At the r2SCAN+rVV10 shifted to the HSE06 gap level, RbPmSe$_2$ (#166) shows a refractive index at 589 nm (E ⊥ c) of 2.48 and a refractive index n$_c$ at 589 nm of 2.31.
According to r2SCAN shifted to the HSE06 gap, LiTa$_2$SbO$_8$ (#65) has a refractive index at 589 nm for light polarized along a of 2.15, an index of refraction along b at a wavelength of 589 nm of 1.96 and a refractive index n$_c$ at 589 nm of 2.15.
At the r2SCAN+rVV10 shifted to the HSE06 gap level, Sr$_2$PbI$_6$ (#12) shows a refractive index at 589 nm at 37° to the c axis of 2.13, an index of refraction at 589 nm along a principal axis tilted 44° from a of 2.16 and an index of refraction along b at a wavelength of 589 nm of 2.18.
According to r2SCAN+rVV10 shifted to the HSE06 gap, ZnBeTe2 (I-42d) has a refractive index at 589 nm (E ⊥ c) of 2.89 and a refractive index n$_c$ at 589 nm of 2.85.
According to r2SCAN+rVV10 shifted to the HSE06 gap, C7H5N (Pc) has an index of refraction at 589 nm along a principal axis tilted 21° from a of 1.59, an index of refraction along b at a wavelength of 589 nm of 1.99 and a refractive index at 589 nm at 26° to the c axis of 2.07.
At the r2SCAN shifted to the HSE06 gap level, TeSe$_2$O$_6$ (#14) shows a refractive index at 589 nm at 8° to the c axis of 2.15, an index of refraction along b at a wavelength of 589 nm of 2.35 and an index of refraction at 589 nm approximately perpendicular to the bc-plane of 2.36.
At the r2SCAN+U shifted to the HSE06 gap level, Fe11Ga13O32 (P-1) shows an index of refraction at 589 nm along a principal axis tilted 13° from a of 1.90, a refractive index at 589 nm at 28° to the c axis of 2.09 and a real part of the refractive index at 589 nm with the electric field 41° off the b axis of 2.16.
According to r2SCAN+rVV10 shifted to the HSE06 gap, Ba$_2$PuS$_6$ (#137) has a refractive index at 589 nm (E ⊥ c) of 2.85 and a refractive index n$_c$ at 589 nm of 2.89.
According to r2SCAN+U+rVV10 shifted to the HSE06 gap, KTl$_2$TiCl$_6$ (#2) has a refractive index at 589 nm at 31° to the c axis of 1.91, an index of refraction at 589 nm along a principal axis tilted 36° from a of 1.92 and a real part of the refractive index at 589 nm with the electric field 34° off the b axis of 1.94.
At the r2SCAN+rVV10 shifted to the HSE06 gap level, Cs$_2$(SH)Cl (#129) shows a refractive index at 589 nm (E ⊥ c) of 1.77 and a refractive index n$_c$ at 589 nm of 1.80.
According to r2SCAN shifted to the HSE06 gap, KTl$_2$MgF$_5$ (#71) has a refractive index at 589 nm for light polarized along a of 1.85, an index of refraction along b at a wavelength of 589 nm of 1.82 and a refractive index n$_c$ at 589 nm of 1.75.
At the r2SCAN shifted to the HSE06 gap with spin–orbit coupling level, Bi$_4$GeS$_7$ (#8) shows a refractive index at 589 nm at 11° to the c axis of 4.16, an index of refraction along b at a wavelength of 589 nm of 4.52 and an index of refraction at 589 nm along a principal axis tilted 26° from a of 4.38.
At the r2SCAN+rVV10 shifted to the HSE06 gap level, KPaAs$_2$ (#166) shows a refractive index at 589 nm (E ⊥ c) of 5.26 and a refractive index n$_c$ at 589 nm of 3.16.
According to r2SCAN+rVV10 shifted to the HSE06 gap, SrLa$_2$Se$_4$ (#62) has a refractive index at 589 nm for light polarized along a of 2.76, an index of refraction along b at a wavelength of 589 nm of 2.73 and a refractive index n$_c$ at 589 nm of 2.74.
At the r2SCAN+U shifted to the HSE06 gap level, Fe5W(PO4)6 (P1) shows an index of refraction at 589 nm along a principal axis tilted 57° from a of 1.93, a real part of the refractive index at 589 nm with the electric field 54° off the b axis of 1.95 and an index of refraction at 589 nm along a principal axis tilted 34° from a of 2.06.
At the r2SCAN+U shifted to the HSE06 gap level, VP$_2$O$_7$ (#14) shows a refractive index at 589 nm at 10° to the c axis of 1.75, an index of refraction along b at a wavelength of 589 nm of 1.82 and an index of refraction at 589 nm approximately perpendicular to the bc-plane of 2.00.
According to r2SCAN+rVV10 shifted to the HSE06 gap, Ba$_2$BiInSe$_5$ (#36) has a refractive index at 589 nm for light polarized along a of 3.20, an index of refraction along b at a wavelength of 589 nm of 2.99 and a refractive index n$_c$ at 589 nm of 3.09.
At the r2SCAN shifted to the HSE06 gap level, Ba$_2$CaF$_6$ (#71) shows a refractive index at 589 nm for light polarized along a of 1.50, an index of refraction along b at a wavelength of 589 nm of 1.51 and a refractive index n$_c$ at 589 nm of 1.51.
At the r2SCAN+U shifted to the HSE06 gap level, Li$_3$Mn$_2$Cl$_7$ (#36) shows a refractive index at 589 nm for light polarized along a of 1.78, an index of refraction along b at a wavelength of 589 nm of 1.79 and a refractive index n$_c$ at 589 nm of 1.79.
At the r2SCAN+U shifted to the HSE06 gap level, NiP$_2$TeO$_8$ (#2) shows a real part of the refractive index at 589 nm with the electric field 37° off the b axis of 1.74, a real part of the refractive index at 589 nm with the electric field 53° off the b axis of 1.82 and a refractive index at 589 nm at 36° to the c axis of 1.85.
At the r2SCAN+U shifted to the HSE06 gap level, Fe$_5$P$_6$TeO$_{24}$ (#1) shows a refractive index at 589 nm at 32° to the c axis of 2.03, an index of refraction at 589 nm along a principal axis tilted 48° from a of 2.19 and a real part of the refractive index at 589 nm with the electric field 59° off the b axis of 2.23.
According to r2SCAN+rVV10 shifted to the HSE06 gap, NH₄F·NH₃ (Pca2₁) has a refractive index at 589 nm for light polarized along a of 1.41, an index of refraction along b at a wavelength of 589 nm of 1.43 and a refractive index n$_c$ at 589 nm of 1.41.
At the r2SCAN shifted to the HSE06 gap level, PbAl$_{12}$O$_{19}$ (#194) shows a refractive index at 589 nm (E ⊥ c) of 1.85 and a refractive index n$_c$ at 589 nm of 1.82.
At the r2SCAN+rVV10 shifted to the HSE06 gap level, Na$_3$Pb$_2$PaSe$_6$ (#12) shows a refractive index n for 589 nm light polarised normal to (001) of 2.63, an index of refraction along b at a wavelength of 589 nm of 2.97 and a refractive index at 589 nm for light polarized along a of 2.98.
At the r2SCAN+rVV10 shifted to the HSE06 gap level, C$_{24}$H$_{28}$F$_{10}$N$_2$O$_6$ (#2) shows a refractive index at 589 nm at 43° to the c axis of 1.49, a real part of the refractive index at 589 nm with the electric field 48° off the b axis of 1.68 and an index of refraction at 589 nm along a principal axis tilted 30° from a of 1.73.
According to r2SCAN+rVV10 shifted to the HSE06 gap, Rb$_2$AuSbS$_4$ (#57) has a refractive index at 589 nm for light polarized along a of 2.14, an index of refraction along b at a wavelength of 589 nm of 2.34 and a refractive index n$_c$ at 589 nm of 2.37.
According to r2SCAN+U+rVV10 shifted to the HSE06 gap, KNaCoCl$_4$ (#11) has an index of refraction along b at a wavelength of 589 nm of 1.65, a refractive index at 589 nm at 11° to the c axis of 1.66 and an index of refraction at 589 nm along a principal axis tilted 29° from a of 1.67.
At the r2SCAN shifted to the HSE06 gap level, CsFeIO$_6$ (#149) shows a refractive index at 589 nm (E ⊥ c) of 1.91 and a refractive index n$_c$ at 589 nm of 1.90.
At the r2SCAN shifted to the HSE06 gap level, LiSmP$_4$O$_{12}$ (#15) shows an index of refraction along b at a wavelength of 589 nm of 1.61, an index of refraction at 589 nm approximately perpendicular to the bc-plane of 1.61 and a refractive index at 589 nm at 3° to the c axis of 1.64.
According to r2SCAN+rVV10 shifted to the HSE06 gap, Ho$_3$NTe$_3$ (#14) has an index of refraction along b at a wavelength of 589 nm of 3.19, a refractive index at 589 nm at 5° to the c axis of 3.44 and an index of refraction at 589 nm approximately perpendicular to the bc-plane of 3.71.
According to r2SCAN shifted to the HSE06 gap, ScTaCo$_2$Sb$_2$ (#31) has a refractive index at 589 nm for light polarized along a of 5.54, an index of refraction along b at a wavelength of 589 nm of 5.73 and a refractive index n$_c$ at 589 nm of 5.45.
At the r2SCAN+rVV10 shifted to the HSE06 gap level, TiSnTe$_6$ (#12) shows an index of refraction along b at a wavelength of 589 nm of 3.47, a refractive index at 589 nm at 12° to the c axis of 4.54 and an index of refraction at 589 nm along a principal axis tilted 27° from a of 4.18.